Al6Ba4O12S (#217) was studied in DFT (r2SCAN), where its E_f equals -3.30 eV per atom.
Within hybrid DFT (HSE06), ordered Mg0.5Hg0.25Zn0.25Te (#6) is found to have an E_f of -0.73 eV per atom.
Li3NbO4 (I-42m) was studied in DFT (PBEsol), where its E_f equals -2.47 eV per atom.
Within BLYP, intermetallic LiMgPtBi (#216) is found to have an E_f of -0.49 eV per atom.